Computed values

ring cleavage of surface-bound cyclo[CCHCHCHCH] to give the open-chain species CHCHCHCHC* on Ir(211) by harmonic transition-state theory on RPBE//rev-vdW-DF2 -> base-10 logarithm of the forward reaction rate constant in s⁻¹ at 200 °C 2.0, base-10 logarithm of the forward reaction rate constant in s⁻¹ at 300 °C 4.0, base-10 logarithm of the forward reaction rate constant in s⁻¹ at 400 °C 5.3, base-10 logarithm of the reverse reaction rate constant in s⁻¹ at 300 °C 0.0
chlorine incorporated in place of oxygen in an amorphous InGaZnO$_4$ network quenched at 270 kelvin per picosecond, at an O site with original bond lengths of 1.82 and 1.84 Å (Ga–O) and 2.31 Å (In–O), E$_F$ at the CBM, relative to ½Cl$_2$ and ½O$_2$ by HSE06 (relaxed in HSE06) (remark: a learned potential made the glass; not checked against measurements; one site in one model; may include the glass's own relaxation; includes a lasting rearrangement of the glass) -> E^f (q = -1) 2.99 eV
wurtzite AlN (P63mc), O on N's site next to a vacancy of N, in its lowest form at each charge by r²SCAN (remark: not checked against measurements) -> donor level (+/0) above E$_v$ 3.44 eV, pressure coefficient of the (+1/0) transition level relative to the valence band maximum 4 meV/GPa, ∂(E$_{CBM}$ − ε(+1/0))/∂P 38 meV/GPa
CCO(ads) → CO(ads) + C(ads) on Ni(111) by harmonic transition-state theory on rev-vdW-DF2 (remark: this method missed its lab check on barriers) -> base-10 logarithm of the forward reaction rate constant in s⁻¹ at 200 °C 3.3, base-10 logarithm of the forward reaction rate constant in s⁻¹ at 300 °C 4.9, base-10 logarithm of the forward reaction rate constant in s⁻¹ at 400 °C 6.0, log10 of the reverse rate constant in s⁻¹ at 300 °C, per site at unit coverages 2.6
bare Cu(111) slab, reaction SiH2I2 → SiH2I* + I* at a full inhibitor layer of butanethiol (bound by BuSH → C4H9S* + ½ H2; 6.1 per nm²), simulation cell cross-section 1.48 nm² by rev-vdW-DF2//r²SCAN+rVV10 (remark: not checked against measurements; other bonds change too; the inhibitors move aside, over an unknown barrier) -> energy change of reaction from isolated reactants to adsorbed products 1.89 eV
Br-Si(100) surface (2×1, 1 Br on each dimer atom), etch step (*Si)2(*SiBr)SiBr + HF(g) → (*Si)2(*SiBr)SiF + HBr(g) (HF replacing Br), supercell cross-section 1.18 nm² by r²SCAN+rVV10 (remark: not checked against measurements) -> ΔE$_{ads}$ prior to reaction (< 0 when bound) -0.25 eV, reaction energy ΔE$_r$ (free reactants → free products) -0.17 eV, energy change on forming the adsorbed products from the separated reactants -0.37 eV, desorption energy E$_{des}$ of the volatile product 0.21 eV
amorphous Si3N4 with 4.3 NH2 and 4.3 NH per nm², reaction N-H* + SnCl4 → N-SnCl3* + HCl, 1.16 nm² cell, gas at 10 Pa by transition-state theory on ωB97M-V//r²SCAN+rVV10 (remark: not checked against measurements; its edge-sharing tetrahedra may be unusually reactive; one patch of a glass that a learned potential made; the slab has a lower form) -> Arrhenius activation energy for product desorption into the gas phase at 250 °C 0.29 eV, log10 k in s⁻¹ for the product desorption step at 250 °C 12.1
the aqueous cleavage of the Si-C bond of Si(OSiH3)2(OH)-CH3 (a cluster model of a low-k organosilicate) by acid hydrolysis with H3O⁺, 3 further explicit waters, etchant at 1 mol/L, dissociative path by ωB97M-V/SMD//B3LYP-D4 (remark: this method missed its lab check; probably too high, as the hydronium must stay beside the bond) -> gas-phase electronic energy component of the Gibbs free energy of activation at 25 °C 102.1 kJ mol⁻¹, continuum solvation contribution to the Gibbs energy of activation at 25 °C 31.9 kJ mol⁻¹, ZPE part of the Gibbs barrier (25 °C) 1.0 kJ mol⁻¹, thermal enthalpy contribution to the Gibbs free energy of activation at 25 °C -3.5 kJ mol⁻¹, entropic contribution (−TΔS‡) to the Gibbs free energy of activation at 25 °C 62.2 kJ mol⁻¹